Task: estimate the r2SCAN result for La2Ni3Si5 (space group Ibam).
Answer: formation energy from the elements -0.8 eV atom⁻¹

Q: What does PBE give for Sc2Ni3Si4 (space group Cmce, no. 64)?
A: The formation energy from the elements is -0.8 eV atom⁻¹.

Q: What does PBE give for Au3Zn4 (space group I-43d)?
A: The formation energy from the elements is -0.1 eV atom⁻¹.

Q: What does r²SCAN+rVV10 give for KBaBi (space group P-62m, no. 189)?
A: The formation energy from the elements is -0.9 eV atom⁻¹.